A neutral Zr monovacancy in Zr3SiO8 (space group P-43m) (48-atom cell, chemical potentials of the pure elements) was studied in WC (remark: doubtful: it includes the strain energy of another functional's geometry), where its formation energy equals 16.23 eV.
A (11-20)-oriented surface of BaHgO2 (space group R-3m) (4.2 Å thin film) was studied in PBE0@PBE, where its calculated band gap equals 4.88 eV.
Within GGA-PBEsol, Ga substituting for Ge (6-fold site) in MgGeO3 (space group Cm) (25% Ga) is found to have a lattice constant a of 12.76 Å, a lattice constant b of 2.996 Å, a lattice constant c of 5.924 Å, a mean distance from the doped site to its 6 nearest neighbours of 2.035 Å and a change in volume per atom of 1.694 %.
A sheet of WMoSe4 (space group Pmmn) (2 layers) was studied in PBE+D3(BJ), where its cleavage energy equals 0.59 J/m2.